Simulation summary

substitutional Cr on the Al site at the 180° domain wall lying in the (213̄0) plane of wurtzite AlN, IDB*-type boundary kinked every 2½ cells, advancing by displacement of its kinks, defect in the 0 charge state, 82 Å² of wall per defect by HSE06 on r²SCAN+rVV10 geometries (remark: not checked against measurements) -> binding energy between defect and domain wall, E_b > 0 for attraction 0.231 eV, absolute value of the defect energy difference between the two domains 0.000 eV
a-InGaZnO₄ (low density, 5.24 g/cc), O atom (bonded to 1 In and 2 Zn at 1.91 to 2.01 Å), pristine, quenched model 6 by DFT (r2SCAN) (remark: such values missed their lab check; a learned potential made the glass; the sign means little, as η is near 1) -> C_Q(¹⁷O) -4.64 MHz, η_Q 0.93
H loss from adsorbed MoO₂(NH₃) to give MoO₂(NH₂)* and H* on β-Mo₂N(001) with Mo/N termination by harmonic transition-state theory on rev-vdW-DF2 (remark: this method missed its lab check on barriers) -> log10 of the forward rate constant in s⁻¹ at 200 °C -0.3, log10 of the forward rate constant in s⁻¹ at 300 °C 1.8, log10 of the forward rate constant in s⁻¹ at 400 °C 3.3, log10 of the reverse rate constant in s⁻¹ at 300 °C, per site at unit coverages -1.6
BPSG dielectric containing three boron and two phosphorus atoms per 14 silicon atoms (represented by Si₂₈B₆P₄O₇₅), reaction B-O + HCl → B-Cl + H-O of one molecule with one B-O bond, one typical site, d(B–O) = 1.35 Å, ∠B–O–Si = 142°, attacked B coordination 3 O, leaving O coordination 1 B + 1 Si by rev-vdW-DF2 on r²SCAN+rVV10 geometries (remark: the same calculation in r2SCAN+rVV10 missed its lab check on reaction energies; the glass is a bond-switching model) -> reaction energy ΔE referenced to the isolated molecule and the bare glass, negative if favorable 0.50 eV